HSE06 run on baddeleyite-type hafnium(IV) oxide, La at the Hf position, charge 0, spin 1/2, about C1 symmetry, nucleus: O with 1 O at 2.10 Å and 4 Hf at 2.19 to 2.46 Å, 2.1 Å from the atom with the most spin finished: spin-up minus spin-down p occupation in the atom's PAW sphere = 0.387 electrons
r2SCAN+rVV10 run on a shorted capacitor of polar (Pca21) Hf0.5Zr0.5O2 (001) between Pt(110) electrodes, 8 cation planes thick, ordered alloy, fcc Pt strained to fit the film, abrupt single-domain model, polarization counted from cubic fluorite, polarized from bottom to top, with one O vacancy in the outermost layer at the top interface, one per 79 Å², neutral cell (remark: not checked against measurements; the electrode is strained by up to 5.7%; an electrode reconstructed) finished: defect-induced change in total Bader electron population of the bottom electrode's host atoms = 0.01, excess Bader electron count due to the defect, summed over the top electrode's own atoms = 0.88
RPBE run on interstitial B at the Σ9 (114)[1-10] symmetric tilt grain boundary in bcc W, one B atom per 0.21 nm² of boundary, pulled along its normal at 0 K with the lateral lattice held, 34-site bicrystal 4.5 Å across at its narrowest with boundaries 13 Å apart, strain counted from the clean bicrystal's length, tension positive finished: normal stress under 0% tensile strain = -4.5 GPa, normal stress under 3% tensile strain = 8.5 GPa, normal stress under 6% tensile strain = 19.2 GPa, normal stress under 9% tensile strain = 27.5 GPa, normal stress under 12% tensile strain = 33.5 GPa, normal stress under 15% tensile strain = 37.8 GPa
HSE06 run on O vacancy near the o-Hf0.5Zr0.5O2(100)/a-SiO2 interface, 3.3 Å into the amorphous SiO2 from interface 2, at a site bonded to 2 Si (remark: one site in one model) finished: M_tot (spin) for charge state 0 = 0.00 μ_B, shortest Si–Si internuclear distance across the vacancy with defect charge q = 0 = 2.42 Å